Computed values

Compound; Symmetry; System; Method; Remark; Dipolar hyperfine parameter T for ⁶¹Ni (A_∥ = A_iso + 2T) [MHz]
rutile titanium dioxide; P4_2/mnm; Ni_Ti defect, charge +2, spin 1, about Cs symmetry, nucleus: Ni with 6 O at 1.85 to 1.87 Å, part of the defect, 1.86 Å from the atom with the most spin; r2SCAN on HSE06 geometries; "transition-metal guests' couplings missed their lab check; a lower, rearranged state exists; the ground state is unsure; the orbital term is left out, and may be large"; -2.54
wurtzite ZnO; P63mc; Ni on Zn's site, charge 0, spin 1, about Cs symmetry, nucleus: Ni with 4 O at 1.96 to 1.99 Å, part of the defect and with the most spin; HSE; "transition-metal guests' couplings missed their lab check; the orbital term is left out, and may be large"; 11.2
sinoite (disilicon dinitride oxide); -; Ni_Si defect, charge 0, spin 2, about C1 symmetry, nucleus: Ni with 1 O at 1.77 Å and 3 N at 1.84 to 1.90 Å, part of the defect and with the most spin; r2SCAN on HSE06 geometries; "transition-metal guests' couplings missed their lab check; the orbital term is left out, and may be large"; 7.62